Calculated properties

compound  space group  system  functional  remark  result
GaAlSb₂  P4̄m2, tetragonal  K_Al center, an ordered alloy  r2SCAN+rVV10  this charge state isn't settled  shortest K–Sb separation, defect charge 0 2.99 Å; K off-site displacement, q = 0 1.34 Å
amorphous In-Ga-Zn oxide (In:Ga:Zn = 1:2:1)  -  O atom (neighbours Ga at 1.84 Å (which has 3 O), Zn at 1.88 Å (4 O), In at 2.04 Å (6 O); 3.01 Å from the defect) at an O vacancy holding one H (charge 0; as H on metal; the missing O was bonded to 2 Ga and 1 Zn; nearest metals Zn at 1.7 Å, Ga at 1.9 Å, Ga at 1.9 Å, Ga at 3.1 Å and Zn at 3.3 Å)  LAK on r2SCAN geometries  a learned potential made the glass; it may ionize in a larger cell; this form is never the stable one in HSE06  site-projected s spin magnetisation (PAW sphere) 0.009 electrons; p-orbital spin population in the atom's PAW sphere 0.045 electrons
the reaction SiHCl3* → SiHCl2* + Cl* on Si-terminated Mo3Si(110) precovered with 8.9 Cl per nm²  -  1.35 nm² cell  rev-vdW-DF2  the saddle has no imaginary mode on a rigid slab; the surface itself rearranges; the layer rearranges into a higher form than its reference, and a lower one may exist; DFT didn't follow the whole path; the saddle is mainly another motion than the bond's breaking  stretched Cl-Si bond length in the TS geometry (bond breaking) 3.21 Å; Q_ads^TS (Bader, net) -0.76 e; ZPE correction to Ea,fwd -0.04 eV
P-decorated Σ27 (115)[11̄0] STGB in face-centered cubic Cu  -  substituting for Cu, 3.01 solute atoms per nm²  r2SCAN + Landauer transport  this method missed its lab check on pure metals' clean boundaries; may depend on the cell's size; may not be converged; the boundary changed form in its last relaxation  solute-induced increase in specific grain boundary resistance 0.236 fΩ m²; Sharvin-corrected specific resistance 0.358 fΩ m²; electron reflection coefficient R (mean) 28.8 %; Landauer conductance per unit area 0.8050 ×10¹⁵ S/m²